Calculated properties

[HSE06] Cl8 Li2 Os1 Rb1 (space group P-1, No. 2): theoretical least direct gap = 1.65 eV
[r2SCAN shifted to the HSE06 gap] Ca1 Hg1 O4 Pb1 (space group P2/m, No. 10): refractive index at long wavelengths = 2.29, electronic permittivity = 5.26, refractive index at 589 nm = 2.57, birefringence at long wavelengths = 0.055, birefringence at 589 nm = 0.176, onset of direct absorption at 1 per μm = 2.14 eV
[r2SCAN] Ag3 Sc3 Zr2 (space group Immm, No. 71): reflectance (450 nm) = 50 %, reflectance (550 nm) = 52 %, reflectance (633 nm) = 56 %, reflectance (650 nm) = 58 %
[HSE06] Ba2 Bi1 Fe1 Se5 (space group Pnma, No. 62): theoretical least direct gap = 1.89 eV, theoretical band gap with spin-orbit coupling = 1.75 eV